Simulation summary

Calculations on water attack facilitated by NH3(aq) on the SiN_x model cluster Si(NH2)3-N(SiH3)2 with rupture of the Si–N bond (plus 3 explicit H2O, etchant conc. 1 M, proceeding associatively) with PBE0-D3(BJ)/SMD//B3LYP-D4 (remark: this method missed its lab check; ωB97M-V's Si-N barriers are far below those from measured etch rates) yield a Gibbs free energy barrier at 25 °C (largest rise from the reactants or any preceding minimum) of 62.9 kJ/mol and a log10 of the per-bond transition state theory rate in s⁻¹ at 25 °C in 1 M etchant of 1.8. With r2SCAN+rVV10, we obtain for the reaction HCOOH → O2CH* + H* (by O-H scission) on bare Ru(0001) surface (1.01 nm² surface unit cell) (remark: this method missed its lab check on barriers) a surface reaction barrier starting from the adsorbed state of 0.33 eV and a transition-state energy relative to the separated reactants of -0.67 eV. Calculations on gaseous SiF(OEt)⁻ (doublet, anion of: ethoxofluorosilicon) with ωB97X-D3(BJ) (remark: the ion is at best metastable) yield a net Hirshfeld charge on the Si atom of -0.31 e, a net Hirshfeld charge on the F atom of -0.30 e, a Hirshfeld fragment charge of the ethoxido ligand of -0.39 e, a Hirshfeld spin population on the Si atom of 0.82, a Hirshfeld spin population on the F atom of 0.06 and a spin population on the ethoxido ligand from Hirshfeld analysis of 0.12. Calculations on the reaction AlH3(N(CH3)3)* → AlH2(N(CH3)3)* + H* on Al/Sc-terminated Al3Sc(111) precovered with 16.4 Al per nm² (1.16 nm² surface supercell) with harmonic transition-state theory on optB88-vdW//rev-vdW-DF2 (remark: the same calculation in rev-vdW-DF2 missed its lab check on clean surfaces' barriers; the barrier may be too high, as the path starts above the reactants' lowest state; the surface itself rearranges; may be too fast, as any rise to the separated fragments isn't counted) yield a log10 of the reaction probability per gas-surface collision at 300 °C of 0.0. Calculations on the reaction NH2* → NH* + H* (decomposition of an adsorbed fragment; the group's H moves to a surface Si atom that is two bonds from its site) at two neighbouring top atoms (Si-NH2 and bare Si) on otherwise hydrogen-covered 4H-SiC(0001) (surface cell area 0.98 nm²) with transition-state theory on r2SCAN+rVV10 (remark: this method missed its lab check on barriers) yield a log10 of the rate constant in s⁻¹ at 1100 °C of 6.7, a log10 of the rate constant in s⁻¹ at 1350 °C of 7.6 and a log10 of the rate constant in s⁻¹ at 1600 °C of 8.3. Calculations on the gas-phase dissociation SiH3(hfac) → SiH2(hfac) + H (hfac: hexafluoroacetylacetonato) with PBE0-D3(BJ)//ωB97X-D3(BJ) (remark: not checked against measurements) yield a BDE(0 K) of 1.50 eV. Calculations on 4H-SiC:Al (P63mc, [Al] = 1.0×10²¹ cm⁻³, 2.08% of Si sites) (neutral dopants periodically arranged on hexagonal sites (4 C neighbors, symmetry 3m), undoped lattice constants from r2SCAN, SOC omitted) with r2SCAN (remark: not checked against measurements; another form is close in energy, and other methods may prefer it) yield a band velocity at the Fermi surface normalized to the undoped band's (corrected for the dopant array's band folding) of 0.92, a fraction of spectral weight remaining in the unfolded band at the Fermi surface (FS) of 91 %, an Al contribution to the band at the Fermi level of 1.8 % and a percentage contribution of the replaced atom to the undoped band at the Fermi level of 0.5 %. With B3LYP-D4/C-PCM, we obtain for the H2O2-induced oxidation in water of the In–Sb linkage in an InCl2(H2O)–SbH2 cluster representing InSb (multistep oxidation in 1 M etchant with 3 extra explicit solvent waters) (remark: this method missed its lab check; B3LYP-D4 and ωB97M-V disagree, so the saddle may be misplaced; the metal has fewer neighbors than in many solids, so may react far more easily than its film; the metal may hold too few waters; ωB97M-V's barriers on metals are below measured ones) a Gibbs free energy at 25 °C of the upper point relative to the lower point (points taken from the ωB97M-V barrier) of 81.6 kJ/mol. With r2SCAN with half a core hole, we obtain for an O atom (of a hydroxyl; neighbours In at 2.13 Å (which has 6 O), In at 2.27 Å (6 O), In at 2.30 Å (6 O); H at 1.003 Å; 1.0 Å from the defect) at interstitial H (charge +1; as a hydroxyl; nearest metals In at 2.5 Å, In at 2.7 Å, In at 2.7 Å, In at 2.9 Å and In at 3.0 Å) in amorphous In-Ga-O with In:Ga = 3:1 (broadening of 1 eV, energy axis shifted so the ZnO peak matches experiment) (remark: not checked against measurements; a learned potential made the glass; includes a lasting rearrangement of the glass) a peak absorption cross section at the oxygen K edge (1st peak out of 2) of 0.89 Mb and an O K-edge absorption cross section at the 2nd of 2 peaks of 1.62 Mb. Calculations on an O atom (in CH3O; bonded to C, and to Hf of the surface; accepting 2 H bonds from O) of reacted SiMe3(OMe) (split into C3H9Si (on O) and CH3O (on Hf)) on hydroxylated monoclinic HfO2(-111), with 2.3 terminal OH and 2.3 bridging OH per nm² (coverage 0.76 per nm²) with PBEsol ΔSCF on r2SCAN+rVV10 geometries (remark: its lab check passed, but had no case like this; other products may be lower) yield an EB(O 1s) (adsorbate-free surface E_vac = 0, calibrated to one experimental line) of 536.22 eV and an O 1s core-level shift with respect to the substrate line of 0.87 eV. Calculations on the formation of Al(CH3CH)(C2H5)2 and H2O from Al(C2H5)3 and OH via gas-phase abstraction with transition-state theory with Eckart tunneling on PBE0-D3(BJ)//ωB97X-D3(BJ) (remark: in ωB97M-V at 300 °C it's limited by collisions, so only an upper bound; overstated, as the saddle lies below the reactants; the pair may be trapped as a complex) yield a log10 of the high-pressure-limit rate constant (cm³ molecule⁻¹ s⁻¹) at 100 °C of -9.2, a log10 of the high-pressure-limit rate constant (cm³ molecule⁻¹ s⁻¹) at 200 °C of -9.2, a log10 of the high-pressure-limit rate constant (cm³ molecule⁻¹ s⁻¹) at 300 °C of -9.1 and a log10 of the high-pressure-limit rate constant (cm³ molecule⁻¹ s⁻¹) at 400 °C of -9.1. With rev-vdW-DF2, we obtain for Mo(CH3)F4* → MoF4* + CH3* on Mo(110) (remark: this method puts whole depositions too far uphill) a reaction energy relative to isolated adsorbed species, without coadsorbate interactions of -0.88 eV. With CCSD(T)//PBE0-D3(BJ), we obtain for the gas-phase reaction Ge(SiH3)4 → Ge(SiH3)3 + SiH3 a BDE at 298 K of 291.2 kJ/mol. Calculations on an In atom (bonded to 6 O; to 5 O without the defect; 3.37 Å from the defect) at an O vacancy (charge 0; the missing O was bonded to 3 In and 1 Ga; nearest metals Ga at 1.6 Å, In at 1.8 Å, In at 2.4 Å, In at 2.7 Å and In at 3.4 Å) in amorphous In-Ga-Zn oxide (In:Ga:Zn = 3:1:1) with r2SCAN (remark: such values missed their lab check, which had only other elements; a learned potential made the glass) yield a QCC C_Q for In-115 of 202 MHz and a ηQ of 0.63. Calculations on the gas-phase dissociative ionization e⁻ + Et2S → CH3CHSCH2CH3⁺ + H + 2 e⁻ (parent molecule: diethyl sulfide) with CCSD(T)//ωB97X-D3(BJ) (remark: not checked against measurements) yield a thermodynamic threshold (T = 0 K) of 10.25 eV. Calculations on an Al atom (bonded to 4 O at 1.70 to 1.85 Å; 4.4 Å from the defect's centre; 1.2 Å into the amorphous Al2O3 from the interface) at interstitial H (charge +1; 0.4 Å into the amorphous Al2O3 from the interface) in a stack of amorphous Al2O3 on amorphous SiO2 with PBEsol ΔSCF on HSE06 geometries (remark: atoms' shifts narrowly missed their lab check; one small model of the interface; the frozen core made Al's shifts 12% off in test molecules) yield a XPS binding-energy shift of Al 2p from the same atom's defect-free value of 0.39 eV, an initial-state component of the Al 2p CLS vs. the same atom in the defect-free cell of 0.40 eV and a final-state term of ΔEB(Al 2p) relative to the same atom in the defect-free model of -0.01 eV. Calculations on Pca2₁ Hf0.5Zr0.5O2 with 6.25% Y on cation sites, compensated by vacancies on 1.56% of O sites ((111) film, equibiaxial strain -1%, one SQS realization, cell contents Hf15Zr15Y2O63) with r2SCAN (remark: not checked against measurements) yield an orientationally averaged static dielectric constant, clamped cell of 22.9, a through-thickness static dielectric constant at fixed strain of 23.2, a tr(ε∞)/3 of 4.80, a long-axis (a) static dielectric constant, strain-clamped of 19.8, a b-axis static k value at fixed strain of 24.2 and a clamped static relative permittivity along the polar axis c of 24.6. Calculations on a complex of Ge substituting for Si and a N-site vacancy in beta-Si3N4 (P6_3/m) (N site type: 3 × Si at mean 1.74 Å, spin polarization 1 μB at q = -2 and 0 μB at q = -3, metastable minimum used for q = -2) with HISS (remark: it has rearranged away from the named sites; such values missed their lab check) yield a classical (Franck-Condon) emission energy for radiative electron capture at charge -2 of 0.84 eV, an optical ionization energy (vertical) for electron detrapping from charge -3 of 3.11 eV, a classical (Franck-Condon) emission energy for radiative hole capture at charge -3 of 3.52 eV and a vertical excitation energy from the VBM to the defect level, initial charge state -2 of 5.78 eV. Calculations on the etch step HF(g) → F (on 1 In) + H (on 1 O) (HF splitting its H-F bond, starting over In and O) on amorphous InGaZnO4 with an OH coverage of 6.9 nm⁻² (surface unit cell of 1.16 nm²) with r2SCAN+rVV10 (remark: not checked against measurements; no saddle was found; one patch of a glass that a learned potential made; the surface is metastable, as it has a lower form) yield an activation barrier relative to the initial state of 0.00 eV. Calculations on loss of one H atom from adsorbed CHOH to the surface, forming HCO* and H*, on Si-terminated MoSi2(112) in the tetragonal phase with rev-vdW-DF2 yield an O–H distance in the transition state, breaking bond of 1.33 Å, a ν_imag of the transition state (magnitude, slab frozen) of 1284 cm⁻¹, a Bader charge on the adsorbate in the transition state (net) of -0.62 e and a zero-point energy correction to the forward activation energy of -0.18 eV. With PBEsol + Landauer transport, we obtain for the (20-23)[1-210] symmetrical tilt boundary in hexagonal close-packed titanium (remark: the same calculation in r2SCAN missed its lab check; its magnetic state is unsure) an ASR (area-specific resistance) of 1.69 fΩ m², an average electron reflection coefficient of 52.6 % and a G/A (Landauer) of 0.3117 ×10¹⁵ S/m². With PBEsol on HSE06 geometries, we obtain for the mean line of the regular Si atoms inside the Si in a stack of Si3N4/Si(001) stack (remark: one small model of the interface; the frozen core made Si's shifts 12% too large in test molecules) an RMS deviation of per-atom initial-state Si 2p shifts from their mean of 0.13 eV. Calculations on bis(ethylcyclopentadienyl)ruthenium adsorbed on a full inhibitor layer of acetic acid (bound by AcOH + OH* → C2H3O2* + H2O; 5.4 per nm²) on amorphous Al2O3 with 7.2 OH/nm² (1.11 nm² surface unit cell) with HSE06-D3(BJ)//r2SCAN+rVV10 (remark: not checked against measurements; crowded by its periodic images; one patch of a glass that a learned potential made; the reference layer relaxed to a lower form; the slab has a lower form) yield a molecular ΔE_ads (negative for binding) of -0.85 eV. Calculations on a complex of B substituting for Al and the N self-interstitial in w-AlN (most favourable atomic arrangement for each defect charge) with r2SCAN (remark: not checked against measurements) yield a relaxation volume of the defect with charge 0 of 0.3 Å^3, a dE_f/dε for biaxial strain in the (001) plane, tension positive, q = 0 of -63 meV/%, a dE_f/dε for uniaxial stress ∥ [100] (ε > 0 in tension, q = 0, min. over orientations) of -71 meV/% and a dE_f/dε for uniaxial stress ∥ [100] (ε > 0 in tension, q = 0, max. over orientations) of 75 meV/%. With r2SCAN-D4/SMD//B3LYP-D4, we obtain for the wet-etch step in which aqueous H2PO4⁻ breaks the Al-N bond of the AlN cluster model Al(OH)2(H2O)-NHAl(OH)2(H2O) (3 additional explicit water molecules, 1 M etchant, pathway in which the metal first binds the incoming group) (remark: this method missed its lab check; the metal has fewer neighbors than in many solids, so may react far more easily than its film; the metal may hold too few waters; ωB97M-V's barriers on metals are below measured ones; forms with a further bridge, which can be much lower, were left out) a Gibbs free energy barrier at 25 °C (largest rise from the reactants or any preceding minimum) of 42.1 kJ/mol and a log10 of the per-bond transition state theory rate in s⁻¹ at 25 °C in 1 M etchant of 5.4. Calculations on an O atom (neighbours Zn at 1.89 Å (which has 4 O), In at 2.03 Å (6 O), In at 2.18 Å (5 O)) in amorphous In-Ga-Zn-O (In:Ga:Zn = 1:3:2) (defect-free, melt-quenched sample 1, broadened by 1 eV, energy scale aligned to the experimental peak of ZnO) with r2SCAN with a full core hole (remark: such values missed their lab check; a learned potential made the glass) yield a leading-edge position of the O K-edge XAS at σ_abs = 0.25 Mb of 531.31 eV, a center of mass of the O K-edge XAS spectrum between 528 and 548 eV of 538.29 eV, an O K-edge XAS peak position (1st of 3 peaks) of 532.7 eV, a photon energy of O K-edge absorption peak 2 of 3 of 535.2 eV and a position of the 3rd of 3 oxygen K-edge X-ray absorption peaks of 539.3 eV. Calculations on Si on Ga's site next to interstitial O in beta-Ga2O3 (C2/m) (charge +1, on the Ga site with 4 O at 1.84 to 1.87 Å and the O site with 3 Ga at 1.84 to 1.94 Å, atom: O with 1 O at 1.44 Å and 2 Ga at 1.93 Å, bonded to the defect's own O) with r2SCAN ΔSCF (remark: such values missed their lab check) yield an oxygen 1s core-electron binding energy minus its value at the same site in the defect-free lattice of 2.46 eV, an O 1s core-level shift with respect to the site-averaged pristine bulk value of 2.23 eV, an initial-state term of ΔEB(O 1s) (defective minus perfect crystal, same site) of 2.25 eV and a core-hole screening component of the oxygen 1s XPS chemical shift vs. the same crystallographic site in the defect-free crystal of 0.21 eV. With r2SCAN+rVV10 with HSE06 band edges, we obtain for an interstitial H atom in trigonal Te (remark: an unsure finite-size correction; spin-orbit coupling matters here, and is left out; a charge may not be stable; this method missed its lab check) a (+/−) charge transition level above the VBM of 0.53 eV and a (+/−) charge transition level below the CBM of 0.08 eV. With HSE06, we obtain for Pt substituting for Zn in wurtzite ZnO (charge +2, spin 1, about C3v symmetry, nucleus: O with 4 Zn at 1.94 to 1.98 Å, 4.97 Å from the atom with the most spin, mean of 6 alike) (remark: the ground state is unsure) a ¹⁷O A-tensor eigenvalue of smallest magnitude of -0.63 MHz, a ¹⁷O A-tensor eigenvalue of intermediate magnitude of -0.64 MHz, a ¹⁷O principal hyperfine coupling constant (largest in magnitude) of -3.11 MHz and a core contribution to the ¹⁷O Fermi contact term of 0.62 MHz. With RPBE//rev-vdW-DF2, we obtain for *SiCl2I2 → *SiClI2 + *Cl on NbSi2(10-12) (Si-terminated) (remark: only an estimate, as no saddle converged) an ETS relative to the gas-phase reactant of 0.61 eV. Calculations on the etch step (*Si)2SnF2 + HF(g) → (*Si)SnF3 + *SiH (HF breaking the Sn-Si back bond; once the site has reacted with 1 F2; Sn in place of the reacting Si atom) on Si(100)-(2×1), with one F on each dimer atom (1.18 nm² cell) with HSE06-D3(BJ)//r2SCAN+rVV10 (remark: not checked against measurements) yield an energy change on adsorption of the intact reactant (negative if bound) of -0.34 eV and a ΔE (separated reactants → product) of 0.10 eV. Calculations on Fe substituting for Hf in ordered Hf0.5Zr0.5O2 (Pc) (polar orthorhombic phase, Hf and Zr in alternate (001) planes, charge -1, spin 5/2, about C1 symmetry, nucleus: O with 1 Fe at 2.01 Å and 2 Zr at 2.02 to 2.15 Å, 2.01 Å from the atom with the most spin) with PBEsol on HSE06 geometries yield an isotropic hyperfine interaction with the oxygen-17 nucleus of -11.6 MHz, an anisotropic ¹⁷O hyperfine coupling constant b (A∥ = a + 2b) of -3.10 MHz, a nuclear quadrupole coupling constant of ¹⁷O of -2.10 MHz and a Voronoi spin population of the atom of 0.157 electrons.